Computed values

twin boundary on the (013) plane of MnP-type NiSi
functional: r2SCAN
shortest Ni-Ni distance: 2.57 Å
shortest Ni-Si distance: 2.19 Å
shortest Si-Si distance: 2.60 Å

substitutional Ni on the Al site at the Σ5(210)[001] symmetric tilt grain boundary of CsCl-type NiAl, with 2.73 solute atoms per square nanometre
functional: r2SCAN
shortest Ni-Ni distance: 2.51 Å
shortest Ni-Al distance: 2.60 Å
Bader charge of the Ni solute: -0.61 e
expansion normal to the boundary, relative to the clean one: -0.07 Å